First-principles data

formula & space group & case & functional & remark & result & experiment \\
\hline
LaHfTaO6 & P312 & - & DFT-HSE06 & - & calculated bandgap energy 5.97 eV & - \\
monoclinic In$_{2}$GaN$_{3}$ & Cc, #9 & - & DD-RSH-CAM with spin-orbit coupling & - & offset of the lowest direct gap above the band gap calculated with DD-RSH-CAM 0.00 eV & - \\
hexagonal BaPdAs(10$\bar{1}$3) slab & P6$_{3}$/mmc, #194 & - & DFT-r2SCAN & - & work function 3.01 eV & - \\
trigonal ErScBi$_{2}$ & P$\bar{3}$m1, #164 & - & r2SCAN+rVV10 & 4f moments left out & magnetic moment 0.00 μ_B/atom & - \\
hexagonal Zr$_{4}$InC$_{2}$(20$\bar{2}$1) slab & P6$_{3}$/mmc, #194 & - & DFT-r2SCAN & - & work function 3.52 eV & - \\
rhombohedral ordered NiGe$_{0.5}$Si$_{1.5}$ & R$\bar{3}$m, #166 & - & DFT-r2SCAN & - & ΔE$_{f}$ -0.28 eV/atom & - \\
As7PO20 & P1 & - & DFT-r2SCAN & - & ΔE$_{f}$ -1.28 eV/atom & - \\
orthorhombic HfNiAl & Imma, #74 & - & r2SCAN, from the Fermi surface & - & ⟨ħω_p⟩ 4.06 eV & - \\
Chevrel-phase ThMo$_{6}$S$_{8}$ & - & - & DFT-r2SCAN & - & ΔE$_{f}$ -1.10 eV/atom & - \\
CuSc7Zr8N16 & Cm & - & DFT-r2SCAN & - & cell volume per atom 11.7 Å³/atom & - \\
rhombohedral potassium bismuthate(0001) slab & R$\bar{3}$, #148 & slab: large & the study of adsorption in HSE06+D4 (starting from r2SCAN's structures) & - & energy of adsorption of OH from the D4-corrected HSE06 hybrid functional 2.36 eV & - \\
orthorhombic Ta$_{16}$Au$_{3}$C$_{8}$Sb$_{3}$ & Imm2, #44 & - & DFT-r2SCAN & - & cell volume per atom 15.1 Å³/atom & - \\
rhombohedral Ca$_{2}$Co$_{3}$O$_{8}$ & R$\bar{3}$m, #166 & - & r2SCAN+U & - & cell volume per atom 11.2 Å³/atom & - \\
monoclinic Cs$_{2}$Zn$_{3}$Sn$_{2}$S$_{8}$ & C2, #5 & - & the study of doping limits (r2SCAN, against HSE06's band edges) & - & p-type pinning level E$_{pin}$ − E$_{VBM}$ 1.03 eV; depth of the n-type pinning level below the bottom of the conduction band 1.29 eV; lesser of the p-type doping limit above E$_{V}$ and the n-type doping limit below E$_{C}$ 1.03 eV & - \\
monoclinic CsSc$_{10}$Hf$_{4}$S$_{24}$ & P2/m, #10 & - & r2SCAN+rVV10 & - & magnetic moment 0.00 μ_B/atom & - \\
Bi2O3 & Ia-3 & - & DFT-HSE06 & - & calculated E$_{g}$^dir 2.71 eV; calculated electronic band gap E$_{g}$ with SOC included 1.94 eV; ρ 9.08 g cm⁻³; energy above the convex hull of competing phases 129 meV atom⁻¹ & Bi2O3 (monoclinic, P21/c): density = 9.04 g/cm³; Bi2O3 (phase not stated): band gap = 2.8 eV (n-type); Bi2O3 (β, tetragonal, P-421c): band gap = 2.58 eV \\
Ti3GaO & Cmcm & - & DFT-r2SCAN & - & magnetic moment 0.00 μ_B/atom & - \\
monoclinic Hf$_{4}$O$_{7}$(CO$_{3}$) & P2$_{1}$, #4 & - & DFT-r2SCAN & - & magnetic moment 0.00 μ_B/atom & - \\
tetragonal Li$_{2}$MgSnSe$_{4}$(101) slab & I$\bar{4}$2m, #121 & - & r2SCAN+rVV10 & - & E$_{surf}$ 0.58 J/m^2 & - \\
tetragonal TaSiAs & P4/nmm, #129 & - & DFT (LDA) & - & ρ 10.14 g cm⁻³; energy above the convex hull of competing phases -43 meV atom⁻¹; electronic density of states at the Fermi level N(E$_{F}$) 0.24 per eV per atom & - \\
Ag4Cd2Al3 & P63/mmc & - & DFT-r2SCAN & - & magnetic moment 0.00 μ_B/atom & - \\
Na23Nb8O32 & P1 & - & DFT-r2SCAN & the magnetic order is undecided & largest atomic magnetic moment 0.56 Bohr magnetons; magnetization 0.02 T; magnetic energy difference ΔE = E$_{other}$ − E$_{FM}$ (lowest-energy other order) 0.0 meV per magnetic atom & - \\
akimotoite (magnesium metasilicate) & - & (2$\bar{1}$$\bar{1}$6) surface & DFT-r2SCAN & - & E$_{surf}$ 1.34 J/m^2 & - \\
orthorhombic FeSn$_{22}$SbO$_{48}$ & Cmm2, #35 & - & DFT-HSE06 & - & calculated bandgap energy 2.83 eV & - \\
monoclinic La$_{12}$CoNi$_{9}$Ir$_{2}$Al$_{12}$(10$\bar{1}$) slab & Pm, #6 & - & DFT-r2SCAN & - & non-dissociative CH$_{4}$ adsorption energy with the r2SCAN functional -0.15 eV & - \\
Y2ThNi2 & Immm & interstitial H & DFT-r2SCAN & - & single-atom hydrogen binding energy in the host 0.83 eV; V(host + one H atom) − V(host) 6.3 Å^3; change in total magnetization of the cell upon insertion of one H atom 0.82 Bohr magnetons & - \\
Li2MgCl4 & Imma & - & r2SCAN+rVV10 & - & magnetic moment 0.00 μ_B/atom & - \\
orthorhombic TiGe$_{2}$O$_{6}$ & Pbcn, #60 & - & DFT-r2SCAN & - & ΔE$_{f}$ -2.29 eV/atom & - \\
cubic Ni$_{24}$Ir$_{5}$ & I$\bar{4}$3m, #217 & - & DFT-r2SCAN & - & largest atomic magnetic moment 0.90 Bohr magnetons; magnetization 0.83 T; unsigned degree of spin polarisation at E$_{F}$ 66 %; magnetic energy difference ΔE = E$_{other}$ − E$_{FM}$ (lowest-energy other order) 42 meV per magnetic atom & - \\
Ge3Ir2Te3 & R-3 & interstitial H & the study of a defect (r2SCAN+rVV10, against HSE06's band edges) & - & defect formation energy at mid-gap under the most favorable growth conditions 1.06 eV & - \\
orthorhombic LaAcO$_{2}$Te & Cmcm, #63 & - & DFT-HSE06 & - & calculated bandgap energy 2.90 eV & - \\
triclinic LiCu$_{3}$ZnSi$_{2}$S$_{7}$ & P1, #1 & - & DFT-HSE06 & - & cell volume per atom 18.3 Å³/atom & - \\